{"compound": "FeSn", "system": "(10-11) film, about 8 Å thick, with In for the outermost Sn", "method": "r2SCAN", "theoretical energy gap [eV]": 0.00}
{"compound": "CaBi₂O₄", "space_group": "R3̄m, rhombohedral", "system": "2D sheet, 1L", "method": "HSE06", "theoretical energy gap [eV]": 3.87}
{"compound": "CaAl₂SiO₆", "space_group": "Cc, monoclinic", "system": "Cd substituting for Al (4-fold site), 1/8 substitution", "method": "PBEsol", "theoretical largest Eg near the Fermi energy [eV]": 3.610, "theoretical E_gap (HOMO-LUMO) [eV]": 0.112}
{"compound": "Rb2K2BeAs2", "space_group": "R-3m", "system": "(11-20) surface, 14.2 Å film", "method": "PET-OMAD-S (machine-learned potential)", "surface formation energy [J/m2]": 0.28}
{"compound": "SrPtAgGa₂", "space_group": "P4/nmm, tetragonal", "system": "(100) surface plane, d_slab = 8.8 Å", "method": "HSE06", "theoretical energy gap [eV]": 0.00}
{"compound": "Hg₂Zn₄S₃Se₃", "space_group": "P1, triclinic", "system": "neutral interstitial S, supercell size: 24 atoms", "method": "sX-LDA", "theoretical largest Eg near the Fermi energy [eV]": 1.236, "theoretical E_gap (HOMO-LUMO) [eV]": 1.236}
{"compound": "Ti₂Co₃Al₂", "space_group": "R3m, rhombohedral", "system": "(112̄0) surface plane, d_slab = 5.5 Å", "method": "PBEsol", "DOS spin polarization near EF [%]": -9.22, "largest atomic spin magnetic moment [μ_B]": 1.025}
{"compound": "Mn₂FeC₆N₆", "space_group": "P3̄1m, trigonal", "system": "neutral vacancy on the Mn sublattice, supercell size: 30 atoms, reference: pure elements", "method": "PBEsol", "defect formation enthalpy ΔHf [eV]": 1.55}
{"compound": "Sc3AsTe2", "space_group": "C2/c", "system": "(010) surface, 6.0 Å film", "method": "r2SCAN", "average DOS within approximately ±0.2 eV of the Fermi level [states/eV per atom]": 0.537}
{"compound": "WFePt2", "space_group": "P4/mmm", "method": "PBEsol", "average DOS within approximately ±0.4 eV of the Fermi level [states/eV per atom]": 0.692, "DOS spin polarization near EF [%]": -30.03, "largest atomic spin magnetic moment [μ_B]": 2.963}
{"compound": "TaNb₂Ge₆", "space_group": "C222, orthorhombic", "method": "BEEF-vdW", "remark": "doubtful: it includes the strain energy of another functional's geometry", "formation energy [eV atom⁻¹]": -0.25}
{"compound": "Y₃PdZn₃Si₂", "space_group": "P31m, trigonal", "system": "neutral interstitial Pd, supercell size: 27 atoms, reference: pure elements", "method": "r2SCAN", "defect formation enthalpy ΔHf [eV]": 1.24}